DFT results

At the r2SCAN level, La₃AuSi₃ (Imm2) shows an orbital-resolved DOS at EF for La 5d (eV⁻¹ per La atom) of 0.69, an orbital-resolved DOS at EF for La 4f (eV⁻¹ per La atom) of 0.066, an orbital-resolved DOS at EF for Au 5d (eV⁻¹ per Au atom) of 0.069 and an orbital-resolved DOS at EF for Si 3p (eV⁻¹ per Si atom) of 0.19.
According to r2SCAN+rVV10, Cs₂SnI₄Br₂ (C2/m) has a main component Vzz of the EFG tensor at I of 56.1 ×10²¹ V/m², an electric field gradient asymmetry η at the iodine nucleus of 0.00, a size of the I NMR quadrupolar coupling CQ of 934 MHz, a highest I NQR frequency of 280 MHz, a main component Vzz of the EFG tensor at Br of 36.6 ×10²¹ V/m² and an electric field gradient asymmetry η at the bromine nucleus of 0.01.
At the r2SCAN level, Hf₂ZrInN (P4/mmm) shows an ωp of 2.12 eV, an rms Fermi velocity ⟨v_F²⟩^(1/2) of 2.74 ×10⁵ m/s, a product of electrical resistivity ρ and carrier mean free path λ of 36.3 ×10⁻¹⁶ Ω m², a minimum plasma energy ħω_p of 2.06 eV, a largest intraband plasma frequency of 2.23 eV and a resistivity scaling figure of merit ρλ for the best axis of 33.3 ×10⁻¹⁶ Ω m².
According to r2SCAN+rVV10, Tl2TcCl6 (P-3m1) has an in-plane (ab) hole effective mass of 2.1 mₑ and a c-axis hole effective mass of 15 mₑ.